First-principles data

We ran transition-state theory on HSE06-D3(BJ)//r2SCAN+rVV10 on the etch step (*NH)SiF3 + H2O(g) → *NH2 + SiF3(OH)(g) (H2O breaking the last Si-N back bond) on low-cristobalite SiO2(101) carrying 4.9 single silanol (≡Si–OH) sites per nm² (1.63 nm² cell) (remark: r2SCAN+rVV10 missed its lab check on barriers) and found that its log10 of the rate of crossing the barrier in s⁻¹ (from the gas at 1 Torr, per free site, 250 °C) is -4.4, its log10 of the rate of crossing the barrier in s⁻¹ (from the gas at 1 Torr, per free site, 600 °C) is -2.0, its log10 of the rate constant of crossing the barrier in s⁻¹ (from the adsorbed state, 25 °C) is -10.6, its log10 of the rate constant of crossing the barrier in s⁻¹ (from the adsorbed state, 250 °C) is -1.1 and its log10 of the rate constant of crossing the barrier in s⁻¹ (from the adsorbed state, 600 °C) is 4.0. When the etch step (*Si)2(*SiH)SiCl + Cl2(g) → (*Si)2SiCl2 + *SiHCl (Cl2 breaking the Si-Si dimer bond) on (2×1) Si(100) with H on every dimer atom, one each (1.18 nm² cell) is calculated with transition-state theory on rev-vdW-DF2//r2SCAN+rVV10 (remark: r2SCAN+rVV10 missed its lab check on barriers; a lower path may exist), the log10 of the rate of crossing the barrier in s⁻¹ (from the gas at 1 Torr, per free site, 25 °C) is 1.6, the log10 of the rate of crossing the barrier in s⁻¹ (from the gas at 1 Torr, per free site, 250 °C) is 2.1, the log10 of the rate of crossing the barrier in s⁻¹ (from the gas at 1 Torr, per free site, 600 °C) is 2.5, the log10 of the rate constant of crossing the barrier in s⁻¹ (from the adsorbed state, 25 °C) is 7.1, the log10 of the rate constant of crossing the barrier in s⁻¹ (from the adsorbed state, 250 °C) is 9.3 and the log10 of the rate constant of crossing the barrier in s⁻¹ (from the adsorbed state, 600 °C) is 10.5. We ran transition-state theory on RPBE//r2SCAN+rVV10 on the reaction PH3(g) → PH2* + H* (dissociative adsorption) at two bonded surface atoms (bare Ge and bare Ge) on Si(110) surface with its remaining dangling bonds terminated by H (1.25 nm² cell) (remark: r2SCAN+rVV10 missed its lab check on barriers) and found that its log10 of the rate of crossing the barrier in s⁻¹ (from the gas at 1 Torr, per free site, 400 °C) is -2.4, its log10 of the rate of crossing the barrier in s⁻¹ (from the gas at 1 Torr, per free site, 600 °C) is -1.3, its log10 of the rate of crossing the barrier in s⁻¹ (from the gas at 1 Torr, per free site, 800 °C) is -0.6 and its log10 of the rate of crossing the barrier in s⁻¹ (from the gas at 1 Torr, per free site, 1000 °C) is -0.1. We ran transition-state theory on ωB97M-V//r2SCAN+rVV10 with a CCSD(T) cluster correction on the reaction SiH2Cl2(g) + H* → SiH2Cl* + HCl(g) (exchange with a surface group; the two bonds swap partners) at a surface Ge atom on H-covered Ge(110) (1.36 nm² cell) (remark: not checked against measurements) and found that its log10 of the rate of crossing the barrier in s⁻¹ (from the gas at 1 Torr, per free site, 300 °C) is -17.3, its log10 of the rate of crossing the barrier in s⁻¹ (from the gas at 1 Torr, per free site, 400 °C) is -14.4, its log10 of the rate of crossing the barrier in s⁻¹ (from the gas at 1 Torr, per free site, 500 °C) is -12.2, its log10 of the rate constant of crossing the barrier in s⁻¹ (from the adsorbed state, 300 °C) is -8.8, its log10 of the rate constant of crossing the barrier in s⁻¹ (from the adsorbed state, 400 °C) is -5.7 and its log10 of the rate constant of crossing the barrier in s⁻¹ (from the adsorbed state, 500 °C) is -3.3.